Calculated properties

According to RPBE, Mo diffusion along the coincidence interface of Ir(111) with Ti-terminated TiN(111) (matched at 16:13 surface cells, rotated by 13.9°, TiN strained by 0.8% and 0.8%) (remark: the same calculation in r2SCAN missed its lab check; an idealized interface; metastable, as the host can rebuild around the defect) has a Mo–V pair migration energy along [-101] (Ir sites) of 2.74 eV and a Mo–V pair migration energy along [1-21] (Ir sites) of 2.74 eV.
According to DFT-r2SCAN, a Si vacancy defect near the (001) Si/Si4O5N2 interface (0.6 Å into the Si from interface 2, at a site bonded to 2 O + 2 Si) (remark: one site in one model; a nearby site is lower; a lower state of another sort isn't counted; the defect moves or rebonds away from this site; includes a wider rearrangement of the stack; the carrier is trapped on other atoms nearby; its rebonding leaves an atom further out short of a bond; the same calculation in HSE06 missed its lab check) has an effective correlation energy U_eff at charge state 0 of 1.67 eV.
According to PBEsol on HSE06 geometries, a Ge dangling bond (backed by two O and one Ge) with added F (charge 0; 1.7 Å into the amorphous GeO2 from the interface; nearest its centre are F at 0.9 Å, Ge at 0.9 Å and O at 2.1 Å) in a stack of GeO2 on (001) germanium (model 2) (remark: atoms' shifts narrowly missed their lab check; one small model of the interface) has an initial-state O 1s core-level shift (CLS) in binding energy due to the defect for a single atom at 3.7 Å from its centre (higher in value of 2 inequivalent sites there) of -0.08 eV, a defect-induced Ge 2p core-level binding energy shift (initial-state approximation, single atom at 3.7 Å from the defect centre, lower-valued of 2 groups there) of -0.07 eV, an initial-state Ge 2p core-level shift (CLS) in binding energy due to the defect for a single atom at 3.7 Å from its centre (higher in value of 2 inequivalent sites there) of 0.07 eV, an O 1s ΔBE due to the defect (initial state, single atom, r = 3.8 Å from the defect centre) of 0.06 eV and an O 1s ΔBE due to the defect (initial state, single atom, r = 4.0 Å from the defect centre) of -0.08 eV.
At the r2SCAN+rVV10 level, MgCp2 adsorbed on amorphous Al2O3 with 7.2 F per nm² (coverage 0.90 per nm², intact) (remark: partly dissociated, with a bond stretched by over 18%; one small patch, and a learned potential made the glass; the surface is metastable, as it has a lower form; a bond of the surface opens) shows an E_def(surface) of 2.55 eV, a molecular deformation energy on adsorption of 1.86 eV, an interaction term of the adsorption energy, with adsorbate and surface in their deformed geometries of -6.17 eV and a dispersion component of the adsorption energy from the nonlocal correlation functional of -0.51 eV.
According to DFT-HSE06, the platinum-lithium pair (Pt_Si–Li_i) in Si (in its lowest form at each charge) (remark: the spin is unsure) has a change in defect formation energy at -1.5% volumetric strain under hydrostatic deformation, charge state 0 of 38 meV, a change in defect formation energy at +1.5% volumetric strain under hydrostatic deformation, charge state 0 of -38 meV, a formation energy relative to the unstrained crystal at -2% biaxial strain in the (001) plane, most stable orientation, defect charge 0 of -114 meV, a formation energy relative to the unstrained crystal at +2% biaxial strain in the (001) plane, most stable orientation, defect charge 0 of -280 meV, an E_form(ε = -1%) − E_form(ε = 0), uniaxial σ ∥ [110], q = 0, lowest-energy orientation of -47 meV and an E_form(ε = +1%) − E_form(ε = 0), uniaxial σ ∥ [110], q = 0, lowest-energy orientation of -106 meV.
At the harmonic transition-state theory on RPBE//rev-vdW-DF2 level, the reaction Cu(hfac)2* → Cu(hfac)* + hfac* on Al-terminated θ-CuAl2(001) precovered with 10.9 H per nm² (1.83 nm² cell, hfac: hexafluoroacetylacetonate) (remark: the surface itself rearranges; the layer rearranges into a higher form than its reference, and a lower one may exist; it may split as it lands; the saddle has no imaginary mode on a rigid slab; may be too fast, as any rise to the separated fragments isn't counted) shows a log10 of the forward rate coefficient in s⁻¹ at 200 °C of 11.8, a log10 of the forward rate coefficient in s⁻¹ at 300 °C of 11.9 and a log10 of the forward rate coefficient in s⁻¹ at 400 °C of 12.0.
At the HISS level, Co on Ti's site in tetragonal SrTiO3 (I4/mcm) (net spin 2 μB at charge +1 and 1 μB at charge 0) (remark: the same atoms are lower as another defect; the spin is unsure; depends on the cell's size; may include a distortion of the host itself; such values missed their lab check) shows a 0 K emission peak width (FWHM) for capture of a CBM electron by the +1 charge state of 0.53 eV.
At the r2SCAN molecular dynamics level, the recoil ejection of O from the surface of bare m-WO3(001) surface (kick along the outward normal to the O atom, which has 1 O-W bond to the surface and is outermost, 1.08 nm² cell at 0 K) (remark: not checked against measurements) shows a critical recoil energy of 8.08 eV and a ratio of threshold recoil energy to frozen-atom removal energy of 1.03.